{"compound": "C2FeY2", "space_group": "C2/m", "method": "r2SCAN", "Fe–C nearest-neighbor distance [Å]": 1.90, "Y–C nearest-neighbor distance [Å]": 2.37}
{"compound": "AsBeLiO4", "space_group": "I-4", "method": "r2SCAN", "Be–O nearest-neighbor distance [Å]": 1.62, "As–O nearest-neighbor distance [Å]": 1.69, "Li–O nearest-neighbor distance [Å]": 2.03}